DFT results

formula & symmetry & theory & field gradient Vzz (Ag) [×10²¹ V/m²] & field gradient's asymmetry (Ag) \\
\hline
Al6AgCu5 & P2/m & r²SCAN & -2.07 & 0.89 \\